Crystal & System & Method & Remark & Result \\
\hline
amorphous InGaZnO4 of low density (5.24 g/cm³) & O atom (bonded to 2 In and 1 Ga at 1.87 to 2.15 Å), defect-free, quenched sample 8 & HSE06 on r2SCAN geometries & such values missed their lab check; a learned potential made the glass & ¹⁷O C_Q 5.98 MHz \\
amorphous SiO$_{2}$ with 4.1 OH per 100 Å² of surface & reaction [C4H11O2Si]* + Ru(tmm)(CO)3 → [C4H11O2Si]Ru(tmm)(CO)2* + CO (Ru(tmm)(CO)3 = tricarbonyl(trimethylenemethane)ruthenium) at a full inhibitor layer of butyltrihydroxysilane (bound by Si(nBu)(OH)3 + H* → SiC4H11O2* + H2O; 2.8 per nm²), 1.45 nm² supercell & HSE06-D3(BJ)//r2SCAN+rVV10 & not checked against measurements; one patch of a glass that a learned potential made; the separated products may be too high; the slab has a lower form & energy of the separated products relative to the separated reactants 0.91 eV \\
amorphous HfO$_{2}$ with 6.7 OH per 100 Å² of surface & bis(cyclopentadienyl)ruthenium adsorbed, 1.19 nm² supercell & r2SCAN+rVV10 & not checked against measurements; one patch of a glass that a learned potential made & non-dissociative adsorption energy (negative if bound) -1.08 eV \\